Be$_4$N$_2$Se (No. 227)
functional: diffusion Monte Carlo on cohesion (with LDA's fixed nodes)
cohesive energy E$_{coh}$ from diffusion quantum Monte Carlo: 4.68 eV per atom

Cd$_2$Li$_6$O$_8$ (No. 160)
functional: r²SCAN+rVV10
calculated E$_g$: 0.00 eV

CaO$_4$Zn$_3$ (No. 8)
functional: r2SCAN
ΔH$_f$: -1.93 eV per atom

Cu2SiS3 (Imm2)
functional: r2SCAN
bulk elastic modulus: 89 GPa

Co$_2$Pd$_2$Zn$_9$ (No. 217)
functional: r2SCAN
volume per atom: 14.0 Å³/atom

Cr$_4$LuSi$_2$ (No. 58)
functional: r2SCAN
magnetic moment: 0.00 μ_B/atom

Fe$_4$S$_2$Se$_3$Sn (No. 139)
functional: r²SCAN+rVV10
ΔH$_f$: -0.39 eV per atom

F$_3$InMn (No. 198)
functional: r²SCAN+U
energy lowering from the most stable collinear to a spiral spin structure: 1.3 meV per magnetic atom
turn angle per unit length of the magnetic spiral: 172 ° per nm
spin-spiral wavelength λ: 21 Å
deviation from collinearity of the nearest mutually rotated spins in the spin spiral: 61 degrees

HfMoO$_6$Zn (No. 13)
functional: r2SCAN
volume per atom: 11.4 Å³/atom

NbO$_6$SrV (No. 5)
functional: r2SCAN
calculated smallest valence-to-conduction band separation at the same k-point: 3.35 eV

Cs$_2$Sb$_2$Si (No. 72)
functional: r2SCAN
volume per atom: 43.6 Å³/atom

Al2Mo2O7 (P-1)
functional: HSE06
calculated E$_g$: 1.25 eV

I$_3$K$_2$Na$_4$P (No. 164)
functional: r2SCAN
density: 2.65 g/cm³
energy above the lowest-energy combination of other phases: 22 meV/atom
cohesive energy E$_c$: 2.46 eV per atom

BRu$_4$ (No. 187)
functional: r2SCAN
volume per atom: 12.2 Å³/atom

Cu2HgSn2O4 (P1)
functional: r²SCAN+rVV10
volume per atom: 13.4 Å³/atom

NSc$_3$Zr (No. 160)
functional: r2SCAN
density: 4.19 g/cm³
energy above the lowest-energy combination of other phases: 24 meV/atom
cohesive energy E$_c$: 5.37 eV per atom
density of states at the Fermi energy: 0.61 per eV per atom